DFT results

| Compound | Space group | Case | Method | Remark | Result |
|---|---|---|---|---|---|
| Zr2CuS4 | I41/amd | Cd on the Cu site, 1 out of 4 | PBEsol | - | substitution energy 0.52 eV |
| NaAgC2 | P4/mmm | (110) surface, 13.1 Å film | HSE06 | - | theoretical band gap 2.56 eV |
| (010)-oriented Ni3Sb2As2 surface | P21/c | 15.9 Å thin film | HISS | doubtful: it includes the strain energy of another functional's geometry | surface energy 0.83 J/m2 |
| ordered SnS1.6Se0.4 | C2/m | sheet, 1L nanosheet | r2SCAN+D3(BJ)-ATM | - | theoretical smallest direct gap 1.359 eV |
| Y4Ru2Ag | - | (0001) film, ~8 Å thick, indexed on the ordered crystal's axes, outermost Y replaced by La | optPBE-vdW | - | work function 2.52 eV |
| BaSe3 | Cmcm | - | rev-vdW-DF2 | - | formation energy -1.02 eV/atom |
| PdAu2Sn4 | C2/m | - | vdW-DF3-opt2 | - | density of states within about 0.2 eV of the Fermi level 0.347 states/eV per atom |
| CaVB4 | P6/mmm | Ti substituting for V, 1 in 4 | optB88-vdW | - | density of states within about 0.4 eV of the Fermi level 0.337 states/eV per atom |
| Ca2MgPd3Sb4 | P-4m2 | Sc on the Ca site, 1 out of 8 | PET-OMat-S (machine-learned potential) | - | substitution energy 1.01 eV |
| (110)-oriented NbW2Ge2Si4 surface | I4mm | 4.6 Å thin film | r2SCAN | - | density of states within about 0.2 eV of the Fermi level 0.532 states/eV per atom |
| (110)-oriented La3ScZn4 surface | P4/mmm | 7.4 Å thin film | HSE03 | - | work function 3.23 eV |
| Mg4Au2In | R-3m | - | HSE06 | - | density of states within about 0.2 eV of the Fermi level 0.307 states/eV per atom |
| RhZn2Ga | P4/mmm | neutral Rh-on-Zn antisite defect, 32-atom simulation cell | PBEsol | - | density of states within about 0.4 eV of the Fermi level 0.374 states/eV per atom |
| MgAl2GeN4 | Pm | neutral Mg-on-Ge antisite defect, supercell size: 32 atoms, reference: pure elements | HSE06 | doubtful: it includes the strain energy of another functional's geometry | formation energy 2.88 eV |
| Cu3P2O8 | R3 | neutral H interstitial, 26-atom cell | PBE0 | not the ground state | theoretical gap between filled and empty levels 0.000 eV; net spin moment of the cell 5 μB; largest spin moment on one atom 0.762 μB |
| AtCl3 | Cmc21 | - | HSE06+D3(BJ) | - | theoretical widest gap near the Fermi level 2.387 eV; theoretical gap between filled and empty levels 2.387 eV |
| WRh3 | Pmmn | (100) surface, 8.6 Å film | r2SCAN | - | mean distance to the nearest neighbour 2.575 Å; distance between the film's outermost nuclei 6.550 Å; shortest distance between two atoms 2.526 Å |
| Ba4ZnAg2Al | Pmm2 | - | PBEsol | - | formation energy -0.17 eV/atom |
| Nb3B2 | P4/mbm | Se substituting for B, 1 in 12 | PBEsol | - | substitution energy 1.41 eV |
| (001)-oriented monazite-type PbSeO4 surface | - | 7.0 Å thin film | rev-vdW-DF2 | doubtful: it includes the strain energy of another functional's geometry | surface energy 0.38 J/m2 |
| CuFeSb | - | (11-20) film, roughly 8 Å in thickness, outermost Cu sites occupied by Au | HSE06 | - | theoretical band gap 0.00 eV |
| Cu2Al2Se2TeS | P1 | - | HSE06 | doubtful: it includes the strain energy of another functional's geometry | formation energy -0.75 eV/atom |
| PdTe2 | Pnma | neutral C interstitial, 24-atom simulation cell | r2SCAN | - | density of states within about 0.4 eV of the Fermi level 0.411 states/eV per atom |
| Sr2ZnAl3 | Cm | - | HSE06 | - | density of states within about 0.2 eV of the Fermi level 0.333 states/eV per atom |